crystal	symmetry	functional	Hill shear modulus [GPa]	isotropic Young's modulus in the Voigt–Reuss–Hill (VRH) scheme [GPa]
ZrTiSi2	P21/m	PET-OMat-S (machine-learned potential)	88.10	218.7